Simulation summary

WO2Cl2 + HF → WO(OH)Cl2F (addition, gas phase)
functional: r2SCAN-D4//ωB97X-D3(BJ)
remark: not checked against measurements
enthalpy of reaction at 298 K: -74.9 kJ/mol

OH-terminated α-cristobalite SiO2(101), 4.9 single SiOH/nm², reaction O-Si(OEt)3* + H2O → O-Si(OH)(OEt)2* + EtOH (co-reactant's ligand exchange; following O-H* + Si(OEt)4 → O-Si(OEt)3* + EtOH; the grafted Si is bonded to one O of the surface), cell cross-section 1.63 nm² parallel to the surface
functional: transition-state theory on HSE06-D3(BJ)//r2SCAN+rVV10
remark: r2SCAN+rVV10 missed its lab check on barriers; a higher saddle may lie on the way
log₁₀ of the rate of crossing the barrier from the gas, per free site, in s⁻¹, at p = 1 Torr and T = 100 °C: -8.0
log₁₀ of the rate of crossing the barrier from the gas, per free site, in s⁻¹, at p = 1 Torr and T = 200 °C: -6.2
log₁₀ of the rate of crossing the barrier from the gas, per free site, in s⁻¹, at p = 1 Torr and T = 300 °C: -5.1
log₁₀ of the rate of crossing the barrier from the gas, per free site, in s⁻¹, at p = 1 Torr and T = 400 °C: -4.2
base-10 logarithm of the rate constant (s⁻¹) at 100 °C, with the adsorbed state as the initial state: -6.1
base-10 logarithm of the rate constant (s⁻¹) at 200 °C, with the adsorbed state as the initial state: -2.4

a free-standing (100) film of 6 cation layers cut from polar orthorhombic (Pca21) HfO2, polar axis c, 1×2 cell, bare, doped with 2 In for Hf and 1 O vacancy per 51 Å² cell, dopants in the second cation layer
functional: r2SCAN on r2SCAN+rVV10 geometries
remark: not checked against measurements
solution energy per In, taking up bixbyite In2O3 and giving off monoclinic HfO2: 0.730 eV per In
change in E_vac(dopant side) − E_vac(far side) due to doping: -0.38 eV

β-Si3N4(0001) surface terminated with 6.0 NH2 and 6.0 NH per nm², band of the rock of NH2 bonded to two Si (one mode per cell) at the reacting site before the step N-MoF5* + N2H4 → N-MoF4(NHNH2)* + HF (earlier: MoF6 binds at N-H and loses F as HF; one surface proton had also moved), cell covering 1.5 square nanometres
functional: r2SCAN+rVV10
remark: not checked against measurements
IR band intensity per simulation cell (electric field along the surface normal): 3.6 km/mol

Cu diffusion along the coincidence interface of Ru(0001) with bcc Ta(110), 6:5 surface unit cells, twist angle 19.5°, in-plane strain in Ta of 0.2% and -1.8%
functional: GGA-PBEsol
remark: the same calculation in r2SCAN missed its lab check; an idealized interface; metastable, as the host can rebuild around the defect; may depend on the cell's width
change in diffusion activation energy from bulk to boundary (direction of lowest activation energy): -1.35 eV
E_a,gb(min) − E_a,bulk + ΔE_seg: -1.88 eV

a-In-Ga-O (cation ratio In:Ga = 1:2), In atom (with a share of the trapped electrons; neighbours O at 2.18, 2.20, 2.35 and 2.49 Å; nearest metal In at 2.78 Å; 4.08 Å from the defect) at interstitial H (charge -1; as a hydroxyl; nearest metals Ga at 2.3 Å, Ga at 2.5 Å, Ga at 2.5 Å, Ga at 2.6 Å and In at 3.0 Å)
functional: HSE06 on r2SCAN geometries
remark: such values missed their lab check, which had only other elements; a learned potential made the glass; metals trap two of the electrons, and in HSE06 such forms are almost never as stable as charge +1; includes a lasting rearrangement of the glass
C_Q(¹¹⁵In): -368 MHz
electric field gradient asymmetry parameter: 0.37

Mg_4 on clean GaN(10-10), putative global minimum, unreacted with the surface
functional: HSE06+D3(BJ)//r2SCAN+rVV10
remark: the same calculation in r2SCAN+rVV10 missed its lab check
per-atom atomization energy of the supported cluster, to free atoms and the bare surface: 1.84 eV
energy required to break up into separate 2- and 2-atom clusters on the surface: 0.48 eV

a-Ga-Zn-O (cation ratio Ga:Zn = 1:5), O atom (bonded to 1 Ga and 2 Zn; 3.01 Å from the defect) at an O vacancy holding one H (charge +1; as H on metal; the missing O was bonded to 1 Ga and 3 Zn; nearest metals Zn at 1.7 Å, Zn at 2.1 Å, Zn at 2.2 Å, Ga at 3.0 Å and Zn at 3.4 Å)
functional: HSE06 on r2SCAN geometries
remark: such values missed their lab check; a learned potential made the glass
¹⁷O quadrupole coupling constant (C_Q): -4.79 MHz

TiC [Fm-3m], Sn on C's site, rich limits set by the pure elements or spontaneous vacancies, ignoring other compounds
functional: r²SCAN
remark: not checked against measurements
dissolution energy of Sn from bulk Sn (Ti-rich): 6.06 eV
dissolution energy of Sn from bulk Sn (C-rich): 6.87 eV

lone Mg adatom on stepped Ti(0001) at the B step (triangular microfacet)
functional: transition-state theory on r2SCAN+rVV10 with PBEsol's prefactor
remark: this method missed its lab check on barriers
ledge-diffusion hop rate per path along the step bottom at 25 °C: 7.7e+09 s⁻¹
ledge-diffusion hop rate per path along the step bottom at 100 °C: 2.5e+10 s⁻¹
ledge-diffusion hop rate per path along the step bottom at 250 °C: 9.6e+10 s⁻¹

the reaction SiH2Cl2* → SiHCl2* + H* on Ru/Si-terminated CsCl-type RuSi(110) precovered with 6.2 CO per nm², 0.97 nm² cell
functional: optB88-vdW//rev-vdW-DF2
remark: the same calculation in rev-vdW-DF2 missed its lab check on clean surfaces' barriers
forward barrier E_a,fwd, referenced to the adsorbed reactant: 0.64 eV
reverse reaction barrier with respect to separately adsorbed products: 0.95 eV
transition-state energy referenced to the vapor-phase reactant: -0.35 eV
transition-state destabilization relative to the clean surface, both energies referenced to the gas (positive = less stable): 0.88 eV

gas-phase dissociative ionization e⁻ + Hf(OMe)4(thf) → Hf(OMe)4 + THF⁺ + 2 e⁻, thf: tetrahydrofuran
functional: r2SCAN-D4//ωB97X-D3(BJ)
remark: not checked against measurements
thermochemical threshold at 0 K: 9.47 eV

a bilayer of ZrSSe (Se-Zr-S from the bottom) on PtSe2 in AbC AbC stacking, sites lettered from the bottom, anions in capitals, strained to a common lattice
functional: LDA
remark: not checked against measurements; rough, as the gap is nearly or fully closed
E_VBM − E_vac (top side): -5.532 eV
CBM vs. vacuum (top surface): -5.428 eV

BN [F-43m], Cu on B's site, charge +1, spin 3/2, about Td symmetry
functional: DD-PBE0 on HSE06 geometries
sum of B atomic spin populations: 0.00 electrons
sum of Cu atomic spin populations: 0.84 electrons
sum of N atomic spin populations: 2.15 electrons

scission of chemisorbed Co(CO) into adsorbed Co and adsorbed CO on Si-terminated CoSi2(111)
functional: harmonic transition-state theory on RPBE//rev-vdW-DF2
remark: the barrier may be too low, as DFT didn't follow the whole path
log10 of the forward rate constant in s⁻¹ at 200 °C: -4.5
log10 of the forward rate constant in s⁻¹ at 300 °C: -1.6
log10 of the forward rate constant in s⁻¹ at 400 °C: 0.5
log10 of the backward rate constant in site⁻¹ s⁻¹ at 300 °C and unit coverages: 3.5

PtAl2 (platinum dialuminide) [No. 225], solute Au atoms, chemical potentials bounded by the elemental phases or spontaneous vacancy formation, competing compounds not considered
functional: RPBE on r2SCAN geometries
remark: the same calculation in r2SCAN missed its lab check; this route is in doubt
equilibrium E_a for Al-vacancy-assisted diffusion from the ground-state site, Pt-rich: 1.57 eV
activation energy for Al-vacancy-mediated diffusion at equilibrium under Al-rich conditions, referenced to the most stable site: 5.46 eV

RuTi [No. 221], hafnium diffusing by the vacancy mechanism, on the Ti sublattice, in a pair with one Ti vacancy
functional: r²SCAN
remark: not checked against measurements
impurity–vacancy binding energy (positive if attractive): 0.12 eV

baddeleyite (zirconia), Pt_Zr defect, N↑ − N↓ equivalent to 1 μB at q = -3 and 0 μB at q = -4, higher-lying local minimum at q = -4
functional: r²SCAN
remark: one charge is never the lowest (negative U); it has rearranged away from the named sites; such barriers missed their lab check, and real ones can be far lower
ΔE_b for electron capture, q = -3 (classical, from potential energy curves along the configuration coordinate): 0.21 eV

symmetrical Σ = 13 (510)[001] tilt boundary in f.c.c. gold
functional: PBEsol + Landauer transport
remark: the same calculation in r2SCAN missed its lab check
RA product: 0.181 fΩ m²
R̄: 13.8 %
specific Landauer conductance (per unit area): 0.7582 ×10¹⁵ S/m²

the reaction W(C6H6)* + O* → W(cyclo[CCHCHCHCHCH])* + OH* on W(110)
functional: rev-vdW-DF2
remark: the barrier may be far too high, as the path may not begin at the reactant's lowest pose
d_TS(C-H), breaking bond: 1.64 Å
hydrogen-oxygen distance in the activated complex (bond being formed): 1.17 Å
ν_imag of the transition state (magnitude, slab frozen): 1122 cm^-1
Q_ads^TS (Bader, net): -1.08 e
zero-point energy contribution to the forward activation barrier: -0.07 eV

clean wz-ZnO(10-10) surface, ordered monolayer of the amine C18H39N (R-NH2 → RNH2*, R = octadecyl)
functional: r2SCAN+rVV10 on rev-vdW-DF2 geometries
remark: this kind of calculation missed its lab check
most stable coverage by energy per molecule (among 2.98, 3.98 and 4.47): 2.98 molecules/nm²

polar Pca2_1 Hf0.5Zr0.5O2(001) slab between the Ti faces of two TiN(111) electrodes shorted together, 8 cation planes thick, ordered alloy, rock-salt TiN strained to fit the film, abrupt single-domain model, polarization counted from cubic fluorite, with Ta in place of all the outermost cations and 1/2 O added for each outermost cation at its top interface, polarized away from the top interface, planes counted from the interface that the polarization points away from
functional: r2SCAN+rVV10
remark: not checked against measurements; the film became distorted at an interface
Bader charge averaged over the cations in cation plane 1: 2.17 e
Bader charge averaged over the cations in cation plane 2: 2.67 e
Bader charge averaged over the cations in cation plane 3: 2.67 e
Bader charge averaged over the cations in cation plane 4: 2.67 e
Bader charge averaged over the cations in cation plane 5: 2.67 e
Bader charge averaged over the cations in cation plane 6: 2.64 e

amorphous multicomponent oxide with In, Ga and Zn cations in a mole ratio of 1:3:6, Zn atom (bonded to 4 O; 2.41 Å from the defect) at interstitial H (charge +1; as a hydroxyl; nearest metals Zn at 2.2 Å, Zn at 2.4 Å, Ga at 2.4 Å, In at 2.7 Å and Zn at 2.8 Å)
functional: r²SCAN
remark: such values missed their lab check; a learned potential made the glass
⁶⁷Zn quadrupole coupling C_Q (eQV_zz/h): -15.7 MHz
electric field gradient asymmetry parameter: 0.69

thermal ALD of Rh on Rh(100) from Rh(hfac)(CO)2, then O2, doses: 10 Pa for 2 s then 100 Pa for 10 s, with 5 s purges, hfac: hexafluoroacetylacetonate
functional: a mean-field microkinetic model on optB88-vdW//rev-vdW-DF2 (worse than guessing on published processes)
remark: this model missed its lab check; depends on steps whose barriers are unknown; the model has no sink for the precursor's carbon, so any that stays limits growth; saturation is unsure, as dense layers rebuild the surface; no growth of Rh, with solid RhO2 favoured; that may be false, as this functional puts deposition too far uphill
net Rh loading per cycle at T = 100 °C: 0.00 atoms/nm²
net Rh loading per cycle at T = 200 °C: 0.00 atoms/nm²
net Rh loading per cycle at T = 300 °C: 0.00 atoms/nm²
net Rh loading per cycle at T = 400 °C: 0.00 atoms/nm²

aqueous conversion of [Bi(C4H5O6)(H2O)7]²⁺ (square antiprismatic, singlet, ligand bound by 1 carboxyl O, protonated at alcohol O ×2 and carboxyl O) to [Bi(C4H5O6)(H2O)5]²⁺ (pentagonal bipyramidal, singlet, ligand bound by 1 alcohol OH and 1 carboxyl O, protonated at alcohol O, carboxyl O and coordinated alcohol O), balanced by liquid water; ligand, in any protonation state: L-tartrate
functional: r2SCAN-D4/SMD//B3LYP-D4 with no outer waters
remark: not checked against measurements
standard Gibbs energy change at 25 °C: 16.6 kJ/mol

interstitial H near the interface of SiO2 on relaxed Si0.25Ge0.75(001), depth of 1.2 Å in amorphous SiO2 from interface 2, 1 Ge neighbor(s) in charge state +1, 1 Si neighbor(s) in charge state -1
functional: HSE
remark: one site in one model; its rebonding leaves an atom further out short of a bond
net magnetic moment (spin only) in charge state 0: 1 μ_B
d(H–Ge), shortest bond of the H atom, q = 0: 1.536 Å
atomic charge of H in the intrinsic atomic orbital basis, charge state 0: -0.07 e
max. Hirshfeld spin per atom (Ge, q = 0): 0.46 μ_B

stepwise complex formation equilibrium [SnCl2(H2O)] + Cl⁻ ⇌ [SnCl3]⁻ + H2O in aqueous medium
functional: PBE0-D3(BJ)/SMD//B3LYP-D4 with 12 explicit outer waters
remark: the same calculation in ωB97M-V/SMD missed its lab check; the method's mean absolute error on like measurements is 3.3 log units
log₁₀ K_bind (25 °C): -1.4

loss of one F atom from adsorbed SiFN(CH3)2 to the surface, forming SiN(CH3)2* and F*, on Si-terminated Mo5Si3(110)
functional: r2SCAN+rVV10//rev-vdW-DF2
remark: not checked against measurements
reaction energy at infinite separation of the adsorbed species: 0.21 eV

TaN(100) (cubic, clean, distorted), surface Ta atom (bonded to 5 N, and to N of the adsorbate; 0.6 Å below the adsorbate-free surface's top heavy atom) beside intact adsorbed NMe3, adsorption density 0.65 nm⁻²
functional: PBEsol ΔSCF on r2SCAN+rVV10 geometries
remark: its lab check passed, but had no case like this; the thin slab distorts; the surface is metastable, as it has a lower form; the slab is probably too thin, so it may be 0.4 eV off
ΔE_B(Ta 4f7/2) relative to the substrate line: -0.13 eV

amorphous In-Zn oxide (In:Zn = 5:1), O atom (bonded to 3 In and 1 Zn; 2.91 Å from the defect) at interstitial H (charge -1; as H on metal; nearest metals In at 1.8 Å, In at 2.1 Å, In at 2.8 Å, In at 3.1 Å and In at 3.2 Å)
functional: r²SCAN
remark: such values missed their lab check; a learned potential made the glass; usually not the lowest form at this charge
¹⁷O quadrupole coupling constant (C_Q): 2.89 MHz
electric field gradient asymmetry parameter: 0.85

reaction Ni(CH2CHCH2)2* → Ni(CH2CHCH2)(CH2CCH2)* + H* on Ni-terminated δ-Ni2Si(100) (axes b < a < c) precovered with 7.6 H per nm², 1.05 nm² of surface per periodic cell
functional: harmonic transition-state theory on rev-vdW-DF2
remark: this method missed its lab check on clean surfaces' barriers; the layer rearranges into a higher form than its reference, and a lower one may exist; the barrier may be too low, as DFT didn't follow the whole path; may be too fast, as any rise to the separated fragments isn't counted
log10 of the forward rate constant in s⁻¹ at 200 °C: 3.7
log10 of the forward rate constant in s⁻¹ at 300 °C: 5.3
log10 of the forward rate constant in s⁻¹ at 400 °C: 6.5
log10(s_r) at 300 °C, with s_r the reactive sticking coefficient without blocking by the layer: 0.0

surface reaction Al(C2H5)(CH3)* → Al(CH3)* + C2H5* over Al-terminated D0_23-ZrAl3(110)
functional: harmonic transition-state theory on optB88-vdW//rev-vdW-DF2
remark: the same calculation in rev-vdW-DF2 missed its lab check on barriers
log10 of the forward rate constant in s⁻¹ at 200 °C: 12.5
log10 of the forward rate constant in s⁻¹ at 300 °C: 12.5
log10 of the forward rate constant in s⁻¹ at 400 °C: 12.4
log10 of the backward rate constant in site⁻¹ s⁻¹ at 300 °C and unit coverages: 10.6